Ba2YAg3Bi4 (P-4m2), neutral Ag vacancy (5-fold site), 30-atom cell, from the pure elements
functional: hybrid DFT (HSE06)
remark: doubtful: it includes the strain energy of another functional's geometry
formation energy E_f: -0.21 eV

NaC (Immm), Li substituting for Na, 1 in 16
functional: DFT-PBEsol
substitution energy E_sub: -0.20 eV